r2SCAN predicts that ZrNbMn2B8 (P2/m) has a bulk modulus B_0 of 237 GPa.

r2SCAN+U predicts that monoclinic Ni2InGaO5 (P2, no. 3) has a ΔE_f of -1.65 eV atom⁻¹.

r2SCAN+rVV10 predicts that GeAs2Se5 (P1) has a theoretical density of 4.86 g cm⁻³, a formation energy ΔE_cp relative to the most competing phases of 39 meV atom⁻¹ and a cohesive energy per atom of 3.12 eV atom⁻¹.

r2SCAN gives Li2Mn2GeO5 (Imm2) a ΔE_f of -1.97 eV atom⁻¹.

HSE06 gives triclinic nitrogen dioxide (P-1, no. 2) a computed direct gap E_g^dir of 2.77 eV.

r2SCAN predicts that trigonal MnFeCo (P-3m1, no. 164) has a shear modulus of 78 GPa and an E-modulus of 199 GPa.

r2SCAN+U gives rhombohedral SrMn(CO3)2 (R-3, no. 148) a magnetic moment of 0.00 μB per atom.

diffusion Monte Carlo on cohesion (with LDA's fixed nodes, against r2SCAN+rVV10) predicts that tetragonal NaLiS (P4/nmm, no. 129) has a diffusion Monte Carlo correction to the cohesive energy of -0.04 eV atom⁻¹.

r2SCAN predicts that the (10-13) surface of SrIn2Ge6As2 (P-3m1) has a VBM depth below vacuum of 4.26 eV.

r2SCAN+rVV10 predicts that trigonal Ca4Be2As2S3 (P-3m1, no. 164) has a ΔE_f of -1.70 eV atom⁻¹.

r2SCAN predicts that orthorhombic Ag2CuF6 (Pnnn, no. 48) has a ΔE_f of -1.46 eV atom⁻¹.

r2SCAN+rVV10 predicts that the orthorhombic cesium dibromoiodide(011) surface (Pnma, no. 62) has a specific surface energy of 0.19 J/m².

r2SCAN gives ScZrN (P3m1) a magnetic moment of 0.00 μB per atom.

r2SCAN gives the (100) surface of NiGa (P213) (no spin) a work function φ of 4.47 eV.

HSE06 gives tetragonal ordered Mg0.25Hg0.25Zn0.5Te (I-42m, no. 121) a computed direct gap E_g^dir of 1.88 eV.

r2SCAN+U gives the (010) surface of Mo2NF3 (Amm2) a specific surface energy of 0.31 J/m².

r2SCAN+U gives monoclinic Co2Mn2VO6(PO4) (C2, no. 5) a theoretical density of 4.27 g cm⁻³ and a formation energy ΔE_cp relative to the most competing phases of 23 meV atom⁻¹.

r2SCAN predicts that triclinic Bi6RuO12 (P-1, no. 2) has a bulk modulus B_0 of 81 GPa.

In experiments on Cu2CdGeS4 (Pmn21), the density is 4.6067 g/cm³ (orthorhombic, X-ray density). r2SCAN predicts that wurtzite-stannite copper cadmium germanium sulfide (Pmn21, no. 31) has a theoretical density of 4.62 g cm⁻³, a formation energy ΔE_cp relative to the most competing phases of -4 meV atom⁻¹ and a cohesive energy per atom of 3.59 eV atom⁻¹.

r2SCAN gives cubic CrTi3N4 (Pm-3m, no. 221) a magnetic moment of 0.29 μB per atom.

r2SCAN gives orthorhombic YGa4N5 (Cmc21, no. 36) a computed direct gap E_g^dir of 0.90 eV.

r2SCAN with spin-orbit coupling in second variation predicts that WFe2B4 (Immm) has a r2SCAN orbital moment on the atom with the largest magnetic moment of 0.031 μ_B.

r2SCAN predicts that orthorhombic MgPtSn2 (Imm2, no. 44) has a magnetic moment of 0.00 μB per atom.

r2SCAN+rVV10 gives triclinic In4As2Se3 (P1, no. 1) a cell volume per atom of 28.5 Å³ per atom.

r2SCAN gives MnInO3 (P63cm) an energy gain of the lowest magnetic state found (collinear or noncollinear) over the trial's own order of 9.0 meV per magnetic atom, an energy lowering due to spin noncollinearity with the structure frozen of 9.3 meV per magnetic atom, an angle between moments on the nearest non-collinearly aligned neighbours of 120 °, an energy gain of noncollinear order over the lowest collinear state of 9.0 meV per magnetic atom, an E(lowest coplanar or collinear) − E(noncoplanar) of 0.0 meV per magnetic atom and an E_FM − E_min (minimum over collinear and non-collinear orders) of 81 meV per magnetic atom.

r2SCAN predicts that the tetragonal Mn3Ir(213) surface (I4/mmm, no. 139) has a specific surface energy of 1.97 J/m².

HSE06 predicts that monoclinic CsBeVS3 (P21/m, no. 11) has a ΔE_f of -1.33 eV atom⁻¹.

r2SCAN+rVV10 gives orthorhombic NiFeAl2S5 (P2221, no. 17) a highest magnetic moment on any atom of 3.46 μ_B, a net magnetization of 0.01 T and a magnitude of the spin polarisation P at the Fermi energy of 16 %.

r2SCAN+rVV10 predicts that Bi4Fe2O9 (C2) has a magnetic moment of 0.00 μB per atom.

r2SCAN gives rhombohedral AuBO2 (R-3c, no. 167) a cell volume per atom of 14.4 Å³ per atom.

r2SCAN predicts that monoclinic Dy2MoO5 (C2/m, no. 12) (remark: 4f moments left out) has a magnetic moment of 0.00 μB per atom.

r2SCAN predicts that monoclinic Cu3TaO4 (C2/c, no. 15) has a cell volume per atom of 13.0 Å³ per atom.